r2SCAN gives N on O's site in amorphous Ga-Zn oxide (Ga:Zn = 5:1) (charge +1, as N bonded to an O, with O bonded to Ga at 1.83 Å, and N bonded to Ga at 1.91 Å, Ga at 1.95 Å, Zn at 2.10 Å) (remark: a learned potential made the glass) an O-N bond length of 1.515 Å, an ω<sub>max</sub> of the defect (harmonic, host fixed) of 826 cm-1, a net charge on that O (Bader partitioning) of -0.85 e and a net charge on that N (Bader partitioning) of -0.95 e.